Simulation summary

When orthorhombic Cu2Nb in No. 71 (on the lattice of NbPd2) is calculated with PET-MAD-S 1.6 (machine-learned potential) (remark: without LO-TO splitting), the highest Γ-point phonon frequency is 179 cm-1. When trigonal AlInBaGe2 in No. 156 is calculated with GGA-PBEsol, the mean atomic volume is 26.0 Å3/atom. When orthorhombic IrMnSrAs2 in No. 22 is calculated with WC, the net spin moment is 0.00 μB/atom. We ran r2SCAN meta-GGA on cubic PdZr3 in No. 223 (remark: doubtful) and found that its dimensionless electron–phonon coupling λ_el-ph is 1.391 and its electronic MFP λ_e (T = 300 K) is 1.258 nm. When CuSnP2 in I-42d is calculated with r2SCAN meta-GGA, the D_calc is 4.815 g/cm^3, the average nearest-neighbor distance is 2.331 Å, the unit-cell parameter a is 5.505 Å, the unit-cell parameter c is 11.11 Å and the mean distance d_avg of the 4 nearest atoms from the Sn site is 2.535 Å. When rhombohedral Ir3CoSb4Se4 in No. 146 (on the lattice of CoIr3Sb4Te4) is calculated with GGA-PBEsol, the computed VBM–CBM gap is 0.53 eV. We ran r2SCAN+rVV10 on AsSe in R-3m and found that its density of states within about 0.4 eV of the Fermi energy is 0.547 states/eV per atom and its highest phonon frequency at q = 0 for the cell used in the calculation is 171.8 cm-1. We ran DD-RSH-CAM on MgCdSe2 in I-42d and found that its computed VBM–CBM gap is 3.11 eV. When Mg2NiAu3 in R-3m is calculated with DFT-LDA, the density of states within about 0.2 eV of the Fermi energy is 0.463 states/eV per atom. We ran GGA-PBEsol on rhombohedral Co5FeTe6 in No. 148 and found that its longitudinal sound speed in the polycrystalline material is 4.872 km/s, its polycrystalline shear wave velocity is 2.587 km/s and its Debye characteristic temperature from elastic data is 336.9 K. We ran r2SCAN meta-GGA on K3VO4 in I-42m (+1% biaxial strain in the (001) plane) and found that its computed lowest direct bandgap is 4.168 eV. When half-Heusler CoTiAs in No. 216 is calculated with r2SCAN meta-GGA (remark: without LO-TO splitting), the highest Γ-point phonon frequency is 291 cm-1. We ran r2SCAN meta-GGA on rhombohedral Ga6InAs7 in No. 160 and found that its directionally averaged hole effective mass (harmonic mean) is 0.149 m0. We ran WC on tetragonal MgBaSi3 in No. 119 and found that its density of states within about 0.2 eV of the Fermi energy is 0.323 states/eV per atom. We ran r2SCAN+D3(BJ) on Bi4S4I3Cl in Cm and found that its D_calc is 5.958 g/cm^3, its average nearest-neighbor distance is 2.869 Å, its unit-cell parameter a is 27.26 Å, its b is 4.117 Å, its unit-cell parameter c is 7.102 Å and its β angle of the conventional unit cell is 105.1 degrees. When WMo3S8 in P-6m2 is calculated with GFN1-xTB (tight binding) (remark: doubtful: it relaxed to a cell whose proportions differ from the given one's by over 8%), the frequency of the lowest Γ-point optical mode (negative values denote imaginary frequencies) is 13.82 cm-1.